corundum (Al$_{2}$O$_{3}$), substitutional vanadium on the aluminum site, charge +1, spin 1/2, about C1 symmetry, nucleus: Al with 6 O at 1.83 to 2.00 Å, 2.83 Å from the atom with the most spin
functional: HSE06
remark: the sign means little, as η is near 1
²⁷Al C$_{Q}$: -2.06 MHz
η$_{Q}$: 0.98

wurtzite AlN (P63mc), Y on Al's site next to interstitial N, charge +1, spin 1, about C1 symmetry, nucleus: Al with 5 N at 1.85 to 2.30 Å, 2.3 Å from the atom with the most spin
functional: r2SCAN on HSE06 geometries
²⁷Al C$_{Q}$: 16.7 MHz
atomic spin population (Voronoi partitioning): 0.019 electrons